Computed values

BBiTi3 [P6_3/mmc] | DFT-r2SCAN | Ti 3d contribution to N(E_F) in states per eV per Ti atom: 0.56 | B 2p contribution to N(E_F) in states per eV per B atom: 0.064 | Bi 6s contribution to N(E_F) in states per eV per Bi atom: 0.009 | Bi 6p contribution to N(E_F) in states per eV per Bi atom: 0.060
La8Ag2Sn [C2/m] | DFT-r2SCAN | number of 5s electrons per tin atom in filled states: 1.4 | Sn 5s-band center vs. E_F (occupied states): -7.11 eV | number of 5p electrons per tin atom in filled states: 2.8 | Sn 5p-band center vs. E_F (occupied states): -1.91 eV
Ag2BaSe3SiTe [P1] | r2SCAN+rVV10 | effective mass m_n* for electrons 8° away from [110]: 0.37 mₑ | conduction-band effective mass at 19° from the normal to the (001) plane: 0.47 mₑ | effective mass m_n* for electrons 15° away from [1−1−1]: 0.52 mₑ
BRh6Zn2 [Fm-3m] | DFT-r2SCAN | shortest Rh–B distance: 2.02 Å | shortest Rh–Zn distance: 2.76 Å
CaHf3Zr2N6 [C2/m] | DFT-r2SCAN | incompressibility: 234 GPa
VRhIrZn [Pmm2] | DFT-r2SCAN | logarithmic derivative of the magnetic moment with respect to volume: 1.45 | inverse volume compressibility: 233 GPa
K2NaAlSb2 [Ibam] | r2SCAN+rVV10 | hole eff. mass (c direction): 0.81 mₑ | hole eff. mass (a direction): 2.3 mₑ | hole effective mass along b: 33 mₑ
B2CrO6 [Ibam] | DFT-r2SCAN | hole eff. mass (c direction): 1.4 mₑ | hole effective mass along b: 11 mₑ | hole eff. mass (a direction): 26 mₑ
Ge2MoPt2Si [Pmc2_1] | DFT-r2SCAN | number of 4p electrons per germanium atom in filled states: 2.7 | Ge 4p-band center vs. E_F (occupied states): -4.42 eV | number of 3p electrons per silicon atom in filled states: 2.7 | Si 3p-band center vs. E_F (occupied states): -4.50 eV
Cu2SbY2 [P4/mbm] | DFT-r2SCAN | ρλ along the worst axis: 32.5 ×10⁻¹⁶ Ω m²
AgBr6TiTl [P312] | r2SCAN+rVV10 | energy offset between the first and second valence bands: 0.34 eV
La2Rh5Ge4 [Fmmm] | DFT-r2SCAN | average Bader charge of La: 1.64 e | average Bader charge of Rh: -0.71 e | average Bader charge of Ge: 0.07 e
Al8Fe3 [C2/c] | DFT-r2SCAN | elastic stiffness constant C46: -12.1 GPa
MoTaW6 [P4/mmm] | DFT-r2SCAN | real part of the dielectric function at 633 nm: 0.18 | imaginary part of the dielectric constant at a wavelength of 633 nm: 26
CuNi4 [Immm] | DFT-r2SCAN | V_zz(Cu): 0.53 ×10²¹ V/m² | EFG asymmetry (Cu): 0.70 | magnitude of e²qQ/h at the Cu site: 2.81 MHz | highest nuclear quadrupole resonance frequency of copper: 1.51 MHz
C9H10ClNO3 [Cc] | r2SCAN+rVV10 | shortest H–O distance: 0.98 Å | shortest H–N distance: 1.01 Å | shortest C–H distance: 1.08 Å | shortest C–O distance: 1.25 Å | minimum C–C interatomic distance: 1.39 Å | shortest C–Cl distance: 1.81 Å